First-principles data

Q: What does optB88-vdW//rev-vdW-DF2 give for C6H6 adsorbed on Si/Ti-terminated Ti5Si3(0001) (remark: the same calculation in rev-vdW-DF2 missed its lab check; the program warned about an electronic state)?
A: The adsorption energy (negative values indicate binding) is -1.80 eV and the formation energy relative to CH4(g) and H2(g) is 4.48 eV.

Task: estimate the DD-r2SCAN result for the vacancy–B complex (V_N–B_Al) in AlN (total magnetic moment 1 μB for q = +2 and 0 μB for q = +1) (remark: such barriers missed their lab check, and real ones can be far lower).
Answer: electron capture barrier from Marcus theory (initial charge state +2) 2.44 eV, Eb,p (classical, CC diagram, q = +1 before capture) 0.20 eV and Marcus-theory energy barrier to hole capture, initial charge +1 0.14 eV

Task: estimate the DFT (r2SCAN) result for Ga_Hf point defect close to the interface of amorphous HfO2 on amorphous In3GaZn2O8 (site in the amorphous HfO2 film, 1.2 Å off interface 2, CN = 6 (O)) (remark: one site in one model; involves a charge at which the stack's own anions bond to each other; the same calculation in HSE06 missed its lab check).
Answer: U_eff = E(q+1) + E(q−1) − 2E(q) at q = 0 -0.46 eV

Task: estimate the r2SCAN+rVV10 result for the reaction Si-O + NH3 → Si-NH2 + H-O of one molecule with one Si-O bond in glassy Y2Si2O7 (typical 1.64 Å Si–O bond, attacked Si bonded to 4 O, leaving O to 1 Si and 2 Y at angles 121°, 128° to the bond, without the molecule) (remark: a learned potential made the glass).
Answer: QTAIM charge of the attacked Si center 3.21 e and Bader charge on the leaving O atom -1.56 e